| Compound | Space group | Case | Functional | Remark | Surface energy [J/m2] |
|---|---|---|---|---|---|
| SnTe3 | P4/mmm | (102) surface | r2SCAN+rVV10 | perhaps lowered by a distortion | 0.30 |
| RuTiO4(310) | Cmmm | - | r²SCAN | - | 1.19 |
| YNi3Zn9 | C2/m | (11-1) surface, no spin | r²SCAN | - | 1.42 |
| MnSi2 | I4/mmm | (101) surface | GGA-PBEsol | - | 1.63 |
| Ga12Cd11Ag12EuTe36(001) | Cm | - | r2SCAN+rVV10 | - | 0.42 |
| ordered Ta0.5Nb0.5C(10-14) | R-3m | - | r2SCAN+rVV10 | - | 1.96 |
| SnLiN(10-12) | P63mc | - | r2SCAN+rVV10 | may be polar | 0.79 |
| Ni2Nb3Si(331) | Fd-3m | non-spin-polarized | GGA-PBEsol | - | 2.78 |
| VPt3 | Pm-3m | (111) surface | r²SCAN | - | 1.67 |
| InSbO4 | I41md | (100) surface | r²SCAN | - | 1.06 |
| ZnMo2Si2(110) | P4/mbm | - | r²SCAN | - | 2.08 |
| Ga5CoCa(102) | P4/mmm | non-spin-polarized | r²SCAN | - | 0.97 |
| Co2AcSi2(100) | P21/c | non-spin-polarized | r²SCAN | - | 1.55 |
| TaCsP2(110) | C2/c | - | r²SCAN | - | 0.14 |
| Ga4As2O9 | P2/m | (10-2) surface | r²SCAN | perhaps lowered by a distortion | 1.08 |
| Mg2AsN3(001) | Cmc21 | - | r²SCAN | may be polar | 1.79 |